{"formula": "Ga2Ge2O7", "sg": "C2/m", "xc": "AM05", "calculated band gap [eV]": 2.60}
{"formula": "Pt1 Ru3", "sg": "#221", "xc": "PBEsol", "calculated band gap [eV]": 0.00}
{"formula": "Mg3GeN3", "sg": "R-3", "xc": "r2SCAN", "remark": "without LO-TO splitting", "highest zone-center phonon frequency [cm⁻¹]": 750}
{"formula": "Ir1 V3 Zr2", "sg": "#166", "xc": "PBEsol+DMFT", "largest lasting moment of a d shell in the paramagnet [μB]": 0.159, "largest instantaneous moment of a d shell [μB]": 1.908, "mass enhancement of the quasiparticles": 1.206}
{"formula": "Al1 Cu1 Pt1", "sg": "#44", "xc": "LDA", "formation energy [eV per atom]": -0.63}
{"formula": "Mg3 Ru1 Sc4", "sg": "#123", "xc": "r2SCAN", "density of states within about 0.2 eV of the Fermi level [states/eV per atom]": 0.630}
{"formula": "ordered Mg₀.₅Hg₀.₅O", "sg": "#166", "case": "at 8 GPa", "xc": "PBEsol", "volume [Å³ per atom]": 12.4}
{"formula": "Cd3HgSTe3", "sg": "P3m1", "case": "-1.5% uniaxial strain along [11-20], other dimensions held", "xc": "PBEsol", "energy relative to the unstrained cell [meV/atom]": 1.335, "uniaxial stress, positive in tension [GPa]": -0.930}
{"formula": "B2NAs", "sg": "P-4m2", "case": "at 5 GPa", "xc": "GFN1-xTB (tight binding)", "volume [Å³ per atom]": 9.4}
{"formula": "ZnSiAs₂ (zinc silicon arsenide)", "sg": "#160", "case": "+2% biaxial strain in the (11-20) plane, other dimensions held", "xc": "r2SCAN", "density of states within about 0.2 eV of the Fermi level [states/eV per atom]": 0.104, "energy relative to the unstrained cell [meV/atom]": 8.257, "mean in-plane stress, positive in tension [GPa]": 2.909}
{"formula": "K4 Pb1 Se2 Sn1 Te2", "sg": "#6", "xc": "HSE06", "calculated band gap [eV]": 1.43}
{"formula": "As2 Bi1 Ga4 P1", "sg": "#82", "case": "+1.6% biaxial strain in the (110) plane, other dimensions held", "xc": "r2SCAN", "remark": "without LO-TO splitting", "highest zone-center phonon frequency [cm⁻¹]": 317}
{"formula": "BiSeBr (bismuth selenobromide)", "sg": "#11", "xc": "r2SCAN+D3(BJ)", "lowest optical phonon at the zone centre (negative if imaginary) [cm⁻¹]": 37.37}
{"formula": "Hf1 Ir4 Ti3 Y2", "sg": "#21", "case": "+1.6% uniaxial strain along [100], other dimensions held", "xc": "HSE06", "density of states within about 0.2 eV of the Fermi level [states/eV per atom]": 0.743, "energy relative to the unstrained cell [meV/atom]": 3.555, "uniaxial stress, positive in tension [GPa]": 3.508}
{"formula": "ScZrRuPt", "sg": "F-43m", "case": "-1% biaxial strain in the (001) plane", "xc": "SOGGA", "volume [Å³ per atom]": 17.0}
{"formula": "Rh5 Ti1", "sg": "#65", "case": "at 10 GPa", "xc": "HSE06", "calculated band gap [eV]": 0.00}
{"formula": "MgGeP₂ (magnesium germanium phosphide)", "sg": "#115", "case": "-0.5% uniaxial strain along [100]", "xc": "PBEsol", "volume [Å³ per atom]": 21.8}
{"formula": "HfNb2Si2C5", "sg": "R3m", "xc": "r2SCAN+SOC", "formation energy [eV per atom]": -0.06}
{"formula": "Pt1 Rh1 Ru2", "sg": "#10", "xc": "r2SCAN", "mean Fermi velocity [10⁵ m/s]": 4.613, "Drude plasma energy (mean over directions) [eV]": 8.338, "resistivity times mean free path, ρλ (mean over directions) [10⁻¹⁶ Ω m²]": 4.214}
{"formula": "As1 Cl6 K2 Tl1", "sg": "#146", "xc": "MACE-MPA-0 (machine-learned potential)", "shear modulus (Hill average) [GPa]": 5.40, "Young's modulus (Hill average) [GPa]": 14.16, "elastic constant C11 [GPa]": 22.06, "elastic constant C12 [GPa]": 11.26, "elastic constant C13 [GPa]": 8.77, "elastic constant C33 [GPa]": 14.48}
{"formula": "Ba1 O4 Pb3", "sg": "#107", "case": "+0.75% uniaxial strain along [100]", "xc": "r2SCAN", "lowest optical phonon at the zone centre (negative if imaginary) [cm⁻¹]": 59.95, "mean electronic relative permittivity": 5.387, "long-wavelength refractive index (mean over directions)": 2.321}
{"formula": "PdTe₂ (palladium ditelluride)", "sg": "#164", "xc": "rev-vdW-DF2", "remark": "without LO-TO splitting", "highest zone-center phonon frequency [cm⁻¹]": 179}
{"formula": "Au2 Bi1 Pb2 Sb1", "sg": "#115", "xc": "HSE06", "volume [Å³ per atom]": 27.9}
{"formula": "Nb1 Ni1", "sg": "#129", "xc": "AM05", "formation energy [eV per atom]": -0.15, "experiment": "Nb1 Ni1 (phase not stated): formation enthalpy = -45.2 kJ/mol, or -0.234 eV/atom"}
{"formula": "Ba1 Hf1 Se3", "sg": "#2", "xc": "r2SCAN", "hole mass (harmonic mean over directions) [m_e]": 0.418}
{"formula": "Au1 La1 Si1", "sg": "#194", "xc": "HSE12", "density of states within about 0.2 eV of the Fermi level [states/eV per atom]": 0.294}
{"formula": "La1 Rh2 Zn3", "sg": "#191", "case": "+1% uniaxial strain along [1-100]", "xc": "PBEsol", "volume [Å³ per atom]": 17.1}
{"formula": "B3 N2 P1", "sg": "#119", "case": "at 9 GPa", "xc": "DSH", "calculated band gap [eV]": 2.24}
{"formula": "ordered InAs₀.₅Sb₀.₅", "sg": "#129", "xc": "PBEsol", "lowest optical phonon at the zone centre (negative if imaginary) [cm⁻¹]": 30.65}
{"formula": "Al3 As2 P1", "sg": "#36", "xc": "r2SCAN+SOC", "volume [Å³ per atom]": 22.1}
{"formula": "half-Heusler ZrPdGe", "xc": "PBEsol", "formation energy [eV per atom]": -0.83}
{"formula": "Ca1 F6 Hg1 Mg1", "sg": "#44", "xc": "PBEsol+D3(BJ)", "remark": "doubtful: it includes the strain energy of another functional's geometry", "formation energy [eV per atom]": -2.92}